{"compound": "Si vacancy near the interface of nitrided SiO2 on the polar faces of 4H-SiC", "system": "3.8 Å into the 4H-SiC from interface 2, the C face, (000-1), of 4H-SiC against nitrided SiO2, at a site bonded to 4 C", "method": "DFT-HSE06", "remark": "one site in one model", "total spin magnetization in charge state -2 [μ_B]": 2, "shortest C-C distance across the vacancy in charge state -2 [Å]": 3.36, "maximum on-site spin moment from Hirshfeld partitioning, on C, charge state -2 [μ_B]": 0.57}